- bixbyite indium sesquioxide (Ia-3, cubic), oxygen interstitial paired with substitutional silicon on the indium site, charge +2, C1 symmetry, atom: the defect's O, with 1 O and 1 Si as neighbours: DFT (r2SCAN) single-atom (Einstein) wavenumber (stiffest axis, with all other atoms held) 734 cm-1, single-atom (Einstein) wavenumber (middle axis, with all other atoms held) 512 cm-1, single-atom (Einstein) wavenumber (softest axis, with all other atoms held) 284 cm-1
- alpha-Al2O3 (R-3c), Hf on Al's site next to interstitial O, charge -1, C1 symmetry, atom: the defect's O, with 3 Al, 1 Hf and 3 O as neighbours: DFT (r2SCAN) single-atom (Einstein) wavenumber (stiffest axis, with all other atoms held) 828 cm-1, single-atom (Einstein) wavenumber (middle axis, with all other atoms held) 583 cm-1, single-atom (Einstein) wavenumber (softest axis, with all other atoms held) 531 cm-1
- zinc-blende gallium(III) arsenide (F-43m, cubic), substitutional silicon on the gallium site paired with substitutional carbon on the arsenic site, charge 0, C3v symmetry, atom: the defect's C, with 1 Si and 3 Ga as neighbours: DFT (r2SCAN) single-atom (Einstein) wavenumber (stiffest axis, with all other atoms held) 593 cm-1, single-atom (Einstein) wavenumber (middle axis, with all other atoms held) 501 cm-1, single-atom (Einstein) wavenumber (softest axis, with all other atoms held) 501 cm-1
- hafnium dioxide (HfO2) (Pca2_1, orthorhombic), substitutional zirconium on the hafnium site paired with substitutional silicon on the hafnium site, charge -1, C1 symmetry, atom: the defect's Si, with 3 O as neighbours: DFT (r2SCAN) single-atom (Einstein) wavenumber (stiffest axis, with all other atoms held) 542 cm-1, single-atom (Einstein) wavenumber (middle axis, with all other atoms held) 493 cm-1, single-atom (Einstein) wavenumber (softest axis, with all other atoms held) 421 cm-1
- bixbyite yttrium(III) oxide, substitutional silicon on the yttrium site paired with substitutional nitrogen on the oxygen site, charge +1, C1 symmetry, atom: the defect's Si, with 3 O and 1 N as neighbours: DFT (r2SCAN) single-atom (Einstein) wavenumber (stiffest axis, with all other atoms held) 583 cm-1, single-atom (Einstein) wavenumber (middle axis, with all other atoms held) 558 cm-1, single-atom (Einstein) wavenumber (softest axis, with all other atoms held) 532 cm-1
- wurtzite zinc(II) oxide, substitutional nitrogen on the oxygen site paired with substitutional copper on the zinc site, charge 0, Cs symmetry, atom: the defect's N, with 1 Cu and 3 Zn as neighbours: DFT (r2SCAN) single-atom (Einstein) wavenumber (stiffest axis, with all other atoms held) 568 cm-1, single-atom (Einstein) wavenumber (middle axis, with all other atoms held) 499 cm-1, single-atom (Einstein) wavenumber (softest axis, with all other atoms held) 492 cm-1
- zinc-blende indium(III) phosphide (F-43m, cubic), phosphorus interstitial, charge 0, Cs symmetry, atom: the defect's P, with 1 P and 3 In as neighbours: DFT (r2SCAN) single-atom (Einstein) wavenumber (stiffest axis, with all other atoms held) 401 cm-1, single-atom (Einstein) wavenumber (middle axis, with all other atoms held) 269 cm-1, single-atom (Einstein) wavenumber (softest axis, with all other atoms held) 123 cm-1
- 3C-silicon carbide, hydrogen interstitial defect paired with substitutional oxygen on the carbon site, 3C polytype, charge +1, C2v symmetry, atom: the defect's H, with 2 Si and 1 O as neighbours: DFT (r2SCAN) single-atom (Einstein) wavenumber (stiffest axis, with all other atoms held) 1823 cm-1, single-atom (Einstein) wavenumber (middle axis, with all other atoms held) 1186 cm-1, single-atom (Einstein) wavenumber (softest axis, with all other atoms held) 953 cm-1
- anatase titania, substitutional nitrogen on the oxygen site paired with substitutional fluorine on the oxygen site, charge 0, Cs symmetry, atom: the defect's N, with 3 Ti as neighbours: RPBE at r2SCAN's lattice single-atom (Einstein) wavenumber (stiffest axis, with all other atoms held) 750 cm-1
- α-gallium(III) nitride, nitrogen interstitial paired with substitutional boron on the gallium site, charge +1, Cs symmetry, atom: the defect's B, with 4 N as neighbours: DFT (r2SCAN) single-atom (Einstein) wavenumber (stiffest axis, with all other atoms held) 704 cm-1, single-atom (Einstein) wavenumber (middle axis, with all other atoms held) 678 cm-1, single-atom (Einstein) wavenumber (softest axis, with all other atoms held) 634 cm-1
- zinc-blende aluminum arsenide (F-43m, cubic), aluminum vacancy paired with substitutional silicon on the aluminum site, charge 0, Cs symmetry, atom: the defect's Si, with 4 As as neighbours: DFT (r2SCAN) (remark: the ground state's spin is unsure) single-atom (Einstein) wavenumber (stiffest axis, with all other atoms held) 361 cm-1, single-atom (Einstein) wavenumber (middle axis, with all other atoms held) 329 cm-1, single-atom (Einstein) wavenumber (softest axis, with all other atoms held) 329 cm-1, single-atom (Einstein) wavenumber (stiffest axis, with all other atoms held, 64-site cell, one k-point) 360 cm-1
- wurtzite aluminum nitride (P6_3mc, hexagonal), substitutional sulfur on the nitrogen site paired with substitutional boron on the aluminum site, charge +1, Cs symmetry, atom: the defect's B, with 3 N and 1 S as neighbours: DFT (r2SCAN) single-atom (Einstein) wavenumber (stiffest axis, with all other atoms held) 678 cm-1, single-atom (Einstein) wavenumber (middle axis, with all other atoms held) 677 cm-1, single-atom (Einstein) wavenumber (softest axis, with all other atoms held) 610 cm-1
- zinc-blende ZnS (F-43m, cubic), hydrogen interstitial defect paired with substitutional silver on the zinc site, charge 0, C3v symmetry, atom: the defect's H, with 1 S and 1 Ag as neighbours: DFT (r2SCAN) single-atom (Einstein) wavenumber (stiffest axis, with all other atoms held) 2301 cm-1, single-atom (Einstein) wavenumber (middle axis, with all other atoms held) 503 cm-1, single-atom (Einstein) wavenumber (softest axis, with all other atoms held) 502 cm-1
- HfZrO4 (Pc), Si on Hf's site next to a vacancy of O, polar orthorhombic phase, Hf and Zr in alternate (001) planes, charge +2, at a 3-fold site of O, C1 symmetry, atom: the defect's Si, with 4 O as neighbours: DFT (r2SCAN) single-atom (Einstein) wavenumber (stiffest axis, with all other atoms held) 599 cm-1, single-atom (Einstein) wavenumber (middle axis, with all other atoms held) 582 cm-1, single-atom (Einstein) wavenumber (softest axis, with all other atoms held) 533 cm-1
- cubic scandium(III) oxide, substitutional nitrogen on the oxygen site, charge -1, C1 symmetry, atom: the defect's N, with 4 Sc as neighbours: DFT (r2SCAN) single-atom (Einstein) wavenumber (stiffest axis, with all other atoms held) 660 cm-1, single-atom (Einstein) wavenumber (middle axis, with all other atoms held) 522 cm-1, single-atom (Einstein) wavenumber (softest axis, with all other atoms held) 509 cm-1